Computed values

| formula | case | functional | remark | result |
|---|---|---|---|---|
| short-circuited Pt/BaTiO3/Pt heterostructure (tetragonal P4mm film, all layers (001)-oriented) | 17 cation planes thick, ending in TiO2, fcc Pt strained to fit the film, abrupt single-domain model, with Nb in place of all the outermost cations at its top interface, polarized toward the top interface, reached by spontaneous reversal from the opposite polarity, planes counted from the interface that the polarization points away from | r²SCAN+rVV10 | not checked against measurements | average cation Bader charge in cation layer 13 2.28 e; average cation Bader charge in cation layer 14 1.56 e; average cation Bader charge in cation layer 15 2.28 e; average cation Bader charge in cation layer 16 1.58 e; average cation Bader charge in cation layer 17 2.57 e |
| metal–ferroelectric–metal stack (P4mm KNbO3 (001) film, VN (001) electrodes, short-circuited) | 16 cation planes thick, ending in NbO2 below and KO above, rock-salt VN strained to fit the film, started as one domain, polarized toward the top interface, polarity named as it started, planes counted from the interface that the polarization points away from | r²SCAN+rVV10 | not checked against measurements; the film split into two opposed domains, so its polarization and field are only means | average cation Bader charge in cation layer 13 2.79 e; average cation Bader charge in cation layer 14 0.83 e; average cation Bader charge in cation layer 15 2.72 e; average cation Bader charge in cation layer 16 0.81 e |